| Compound | Symmetry | System | Method | Remark | Result |
|---|---|---|---|---|---|
| MgO | Fm-3m | Ge on Mg's site, charge +2, atom: Mg with 6 O at 2.05 to 2.33 Å, 4.3 Å from the defect | r2SCAN ΔSCF | such values missed their lab check, which had only other elements; the frozen core may make Mg's shifts 10 to 20% too large | E_B(Mg 2p) − E_B(Mg 2p, perfect crystal) 0.83 eV; initial-state contribution to the Mg 2p core-level shift relative to the perfect crystal 0.83 eV; ΔE_B(Mg 2p) due to final-state effects (vs. the pristine host) 0.00 eV |
| α-quartz SiO2 | P3221, trigonal | Mg_Si–Mg_Si pair, charge 0, atom: Mg with 4 O at 1.89 to 2.27 Å, part of the defect | PBEsol ΔSCF on r2SCAN geometries | such values missed their lab check, which had only other elements; the frozen core may make Mg's shifts 10 to 20% too large | Mg 2p core-level shift with respect to Mg_Si in the -2 charge state 4.43 eV |